DFT results

PET-OMat-S (machine-learned potential) predicts that CrFeNb2Ru2 in No. 12 has an arithmetic mean of the Voigt and Reuss shear moduli of 63.84 GPa, a polycrystalline Young's modulus (Hill) of 173.2 GPa, a maximum phonon frequency at Γ (simulation cell) of 309.6 cm⁻¹, an alloy formation enthalpy from the R-3m parent compounds Nb2CrFe3 and Nb2CrRu3 of -10.19 meV per atom, a VRH Poisson's ratio of 0.356 and a longitudinal acoustic velocity (polycrystalline average) of 5.507 km/s.
SevenNet-l3i5 (machine-learned potential) predicts that Al7Co5Pt2 in No. 10 has an arithmetic mean of the Voigt and Reuss shear moduli of 54.74 GPa, a polycrystalline Young's modulus (Hill) of 150.1 GPa, a maximum phonon frequency at Γ (simulation cell) of 391.1 cm⁻¹, a VRH Poisson's ratio of 0.370, a longitudinal acoustic velocity (polycrystalline average) of 5.657 km/s and a polycrystalline shear wave velocity of 2.566 km/s.
EAM (force field) predicts that CoFe3NiPt5 in No. 6 has an arithmetic mean of the Voigt and Reuss shear moduli of 57.82 GPa, a polycrystalline Young's modulus (Hill) of 159.3 GPa, a maximum phonon frequency at Γ (simulation cell) of 238.4 cm⁻¹, an alloy formation enthalpy from the P2/m parent compounds Fe3Pt5Ni2 and Fe3Pt5Co2 of 0.133 meV per atom, a VRH Poisson's ratio of 0.378 and a longitudinal acoustic velocity (polycrystalline average) of 4.238 km/s.
MACE-MPA-0 (machine-learned potential) gives TaMoAs2 in P-3m1 an arithmetic mean of the Voigt and Reuss shear moduli of 101.2 GPa, a polycrystalline Young's modulus (Hill) of 255.8 GPa, a c11 of 231.1 GPa, a c12 of 108.8 GPa, a c13 of 151.5 GPa and a c33 of 450.5 GPa.
MACE-MPA-0 (machine-learned potential) gives CoCu8 in I4/mmm an arithmetic mean of the Voigt and Reuss shear moduli of 50.75 GPa, a polycrystalline Young's modulus (Hill) of 135.2 GPa, a c11 of 221.3 GPa, a c12 of 60.79 GPa, a c13 of 119.6 GPa and a c33 of 164.2 GPa.
PET-OMAD-S (machine-learned potential) gives AlAs2BGaP in No. 5 an arithmetic mean of the Voigt and Reuss shear moduli of 48.29 GPa, a polycrystalline Young's modulus (Hill) of 122.5 GPa, a maximum phonon frequency at Γ (simulation cell) of 611.8 cm⁻¹, an alloy formation enthalpy from the Imm2 parent compounds GaAlBP3 and GaAlBAs3 of 5.310 meV per atom, a VRH Poisson's ratio of 0.269 and a Vickers hardness H_V from an empirical formula of 7.292 GPa.
MACE-MPA-0 (machine-learned potential) predicts that Ru2CoAg in P3m1 has an arithmetic mean of the Voigt and Reuss shear moduli of 88.36 GPa, a polycrystalline Young's modulus (Hill) of 229.1 GPa, a c11 of 383.8 GPa, a c12 of 142.7 GPa, a c13 of 95.34 GPa and a c33 of 282.5 GPa.
PBEsol+D3(BJ) predicts that Cd3MgS4 in No. 215 has an arithmetic mean of the Voigt and Reuss shear moduli of 14.81 GPa, a polycrystalline Young's modulus (Hill) of 41.16 GPa, an alloy formation enthalpy from the F-43m parent compounds CdS and MgS of 0.212 meV per atom, a VRH Poisson's ratio of 0.390, a longitudinal acoustic velocity (polycrystalline average) of 4.386 km/s and a polycrystalline shear wave velocity of 1.865 km/s.
PET-MAD-S 1.6 (machine-learned potential) predicts that PtRh2V3 in No. 123 has an arithmetic mean of the Voigt and Reuss shear moduli of 95.53 GPa, a polycrystalline Young's modulus (Hill) of 250.5 GPa, a c11 of 391.5 GPa, a c12 of 102.8 GPa, a c13 of 165.7 GPa and a c33 of 338.3 GPa.
PET-OMat-S (machine-learned potential) gives Ga2N2Nb5Ta in No. 38 an arithmetic mean of the Voigt and Reuss shear moduli of 79.53 GPa, a polycrystalline Young's modulus (Hill) of 209.3 GPa, a maximum phonon frequency at Γ (simulation cell) of 592.9 cm⁻¹, an alloy formation enthalpy from the Cmcm parent compounds Ta3GaN and Nb3GaN of -4.054 meV per atom, a VRH Poisson's ratio of 0.316 and a longitudinal acoustic velocity (polycrystalline average) of 5.702 km/s.
PET-OMAD-S (machine-learned potential) gives Sn7Ti10 in No. 162 an arithmetic mean of the Voigt and Reuss shear moduli of 57.42 GPa, a polycrystalline Young's modulus (Hill) of 145.5 GPa, a c11 of 190.0 GPa, a c12 of 75.84 GPa, a c13 of 49.09 GPa and a c33 of 208.9 GPa.
r2SCAN predicts that BaIn2P2 in No. 12 has an arithmetic mean of the Voigt and Reuss shear moduli of 34.30 GPa, a polycrystalline Young's modulus (Hill) of 84.68 GPa, a VRH Poisson's ratio of 0.234, a longitudinal acoustic velocity (polycrystalline average) of 4.418 km/s, a polycrystalline shear wave velocity of 2.602 km/s and a Θ_D (elastic) of 282.3 K.